DFT results

According to HSE06, V_Ga close to the coherent Al0.25Ga0.75N/GaN(0001) heterointerface, Al0.25Ga0.75N strained to GaN (1.0 Å from interface 2 into the Al0.25Ga0.75N facing the N-polar (000-1) face of GaN, bonded to 4 N) (remark: one site in one model; this method missed its lab check) has a vertical charge transition level above the GaN VBM (charge -1 → -2) of 2.39 eV, an E(q = -2, geometry of q = -1) − E(q = -2, relaxed geometry) of 0.64 eV, a vertical charge transition level above the GaN VBM (charge -2 → -1) of 1.22 eV, an E(q = -1, geometry of q = -2) − E(q = -1, relaxed geometry) of 0.53 eV and a configuration coordinate displacement ΔQ for the -1/-2 transition of 1.6 amu^½ Å.
According to HSE06, a Ga vacancy near the interface of pseudomorphic Al0.5Ga0.5N on GaN(0001) (1.6 Å into the GaN from interface 2, the N face, (000-1), of GaN against Al0.5Ga0.5N, at a site bonded to 4 N) (remark: one site in one model; this method missed its lab check) has a vertical charge transition level above the GaN VBM (charge -2 → -3) of 2.95 eV, an E(q = -3, geometry of q = -2) − E(q = -3, relaxed geometry) of 0.72 eV, a vertical charge transition level above the GaN VBM (charge -3 → -2) of 1.65 eV, an E(q = -2, geometry of q = -3) − E(q = -2, relaxed geometry) of 0.58 eV and a configuration coordinate displacement ΔQ for the -2/-3 transition of 1.8 amu^½ Å.